crystal; space group; system; method; remark; result
Al5 Co2 Ni2 Rh1; P4/mmm; -; mBEEF; -; magnetic moment 0.1 μB/atom
H1 I2 Sc1; Cmcm; -; HSE06+D3; -; volume 24 Å³/atom
Au2 Ba3 Ca1 Cl2 O4; Pm; -; SevenNet-0 (machine-learned potential); -; "transverse speed of sound in a polycrystal 1.722 km/s; elastic Debye temperature 197.2 K"
Al5As2Sb3; R3m; neutral Al vacancy (site 5 of 5), 40-atom cell, from the pure elements; AM05; doubtful: it includes the strain energy of another functional's geometry; formation energy 2.3 eV
(100) F1 O4 Rb3 surface; I4/mmm; 10.1 Å film; DFT (LDA); -; work function 3.8 eV
Sn1 V3; P4/mmm; indium atom occupying a tin lattice site (In(Sn)), 1 in 8; DFT-HSE06; -; density of states within about 0.4 eV of the Fermi level 0.647 states/eV per atom
Hf1 Rb4 Te4; I-42m; -; PET-MAD-S 1.6 (machine-learned potential); without LO-TO splitting; highest zone-center phonon 188 cm-1
FeOBr; P2/c; neutral Fe vacancy, 24-atom cell; rVV10; -; "mean outward shift of the defect site's first shell of neighbours 0.200 Å; largest shift of a host atom 0.373 Å"